DFT results

Crystal; Symmetry; Case; Functional; Remark; Result
AuCu3; P6_3/mmc, #194; -; HSE06; -; N(E) within ~0.4 eV of EF 0.253 states/eV per atom
AsCaClZn; R-3m, #166; free-standing 2D crystal, 2 layers; rVV10; -; directionally averaged hole effective mass (harmonic mean) 0.206 m_e
AuF2; Cmce; Zn substituting for Au, 1 in 8; rVV10; -; N(E) within ~0.4 eV of EF 0.437 states/eV per atom
HC2N3; Cmc21; (110) surface, 3.9 Å film; LDA; doubtful: it includes the strain energy of another functional's geometry; surface formation energy 0.73 J/m²